Formula & Space group & Theory & Result \\
\hline
Mg$_2$Pd$_2$Bi & P4/mbm & DFT-r2SCAN & D(E$_F$) with spin-orbit interaction 0.42 per eV per atom \\
ScHfTe4 & P2/m & r2SCAN+rVV10 & occupation n_3d per Sc atom 1.8; centre of gravity of the occupied Sc 3d states with respect to the Fermi energy -1.72 eV; occupation n_5d per Hf atom 2.8; occupation n_5s per Te atom 1.8; centre of gravity of the occupied Te 5s states with respect to the Fermi energy -10.47 eV; occupation n_5p per Te atom 4.4 \\
Zn$_2$ScAsO$_6$ & C2/c & DFT-r2SCAN & conduction-band effective mass at 18° from [10−1] 0.36 m₀; electron effective mass m$_e$* along the b direction 0.38 m₀; conduction-band effective mass at 13° from [101] 0.42 m₀ \\
IrPtGe$_6$S$_2$ & P-1 & DFT-r2SCAN & absorption cross section per unit volume of a small sphere in water from 400 to 700 nm 10 μm²/μm³; absorption cross section per unit volume of a small sphere in water from 700 to 1350 nm 4.7 μm²/μm³ \\